Simulation summary

Sr4Bi2O (P21/m) / r2SCAN+rVV10 shifted to the HSE06 gap / refractive index nb at 589 nm 3.47 / n (E ∥ c, λ = 589 nm) 3.56 / refractive index at 589 nm normal to the bc plane 3.81
RuBiSb (P21/c) / r2SCAN shifted to the HSE06 gap with spin–orbit coupling / refractive index n along [100] at λ = 589 nm 4.71 / refractive index nb at 589 nm 5.20 / index of refraction at 589 nm for light polarized perpendicular to the ab-plane 5.55
Cu3OF5 (P-1) / r2SCAN shifted to the HSE06 gap / refractive index at 589 nm in a direction 47° from the b axis 2.16 / principal refractive index at 589 nm (25° from a) 2.90 / principal refractive index at 589 nm (axis inclined 38° to c) 3.56
C16H13FO3S (P-1) / r2SCAN+rVV10 shifted to the HSE06 gap / principal refractive index at 589 nm (10° from a) 1.70 / refractive index at 589 nm in a direction 31° from the b axis 1.80 / principal refractive index at 589 nm (axis inclined 28° to c) 1.99
C17H20O (Cc) / r2SCAN+rVV10 shifted to the HSE06 gap / principal refractive index at 589 nm (axis inclined 20° to c) 1.64 / refractive index nb at 589 nm 1.75 / principal refractive index at 589 nm (18° from a) 1.80
SnP2O7 (P21/c) / r2SCAN shifted to the HSE06 gap / principal refractive index at 589 nm (axis inclined 39° to c) 1.59 / principal refractive index at 589 nm (14° from a) 1.60 / refractive index nb at 589 nm 1.60
RbCd(SCN)3 (P21/c) / r2SCAN shifted to the HSE06 gap / principal refractive index at 589 nm (axis inclined 8° to c) 1.80 / refractive index nb at 589 nm 1.81 / refractive index at 589 nm nearly normal to the bc plane 2.02
K3Y3TeS8 (R-3m) / r2SCAN+rVV10 shifted to the HSE06 gap / refractive index perpendicular to the c axis at 589 nm 2.85 / n (E ∥ c, λ = 589 nm) 2.42